HSE06-D3(BJ)//r²SCAN+rVV10 predicts that the reaction O-H* + (O)2Ta(NMe2)3* → (O)3Ta(NMe2)2* + HNMe2 (later ligand exchange; following O-H* + Ta(NMe2)5 → O-Ta(NMe2)4* + HNMe2 and then O-H* + O-Ta(NMe2)4* → (O)2Ta(NMe2)3* + HNMe2; the grafted Ta is bonded to two O and one OH of the surface) on hydroxylated α-Al2O3(0001), with 15.3 bridging OH per nm² (1.37 nm² cell) (remark: r2SCAN+rVV10 missed its lab check on barriers; the path ends above the lowest product, and the step's own rise may be far lower) has an overall barrier (largest rise from any state to a later one, desorption included) of 1.94 eV.